Computed values

We ran GGA-PBEsol on rhombohedral BaTiO3 [No. 160] (+2.4% biaxial strain in the (0001) plane, other dimensions held) and found that its theoretical direct band gap is 2.969 eV. Experimentally, unstrained BaTiO3 (tetragonal, P4mm) has a smallest direct gap of 3.05 eV (single crystal, 298 K, from k^2 extrapolation, optical absorption edge).

When hawleyite (CdS) (+2% uniaxial strain along [110], other dimensions held) is calculated with SOGGA11-X, the theoretical direct band gap is 3.772 eV. As measured, unstrained CdS (sphalerite, F-43m) has a band gap of 2.4 eV.

We ran GGA-PBEsol on LiIrS2 [No. 164] and found that its theoretical direct band gap is 1.211 eV.

When LiRhS2 [No. 164] (+1.5% shear strain between [0001] and [1-100]) is calculated with DD-r2SCANH+SOC, the theoretical direct band gap is 1.935 eV.